Computed values

With r2SCAN on HSE06 geometries, we obtain for O on As's site next to Si on Ga's site in zinc-blende GaAs (F-43m) (charge -1, spin 1/2, about Cs symmetry, nucleus: As with 4 Ga at 2.43 to 2.55 Å, 2.55 Å from the atom with the most spin, mean of 2 alike) (remark: this charge is never the stable one; the isotropic part lacks core polarization; in a test radical the isotropic part was over 25% off the all-electron value) an isotropic hyperfine coupling to arsenic-75 of 71.6 MHz and a b(⁷⁵As) (anisotropic hf term, A∥ = a + 2b) of 6.97 MHz.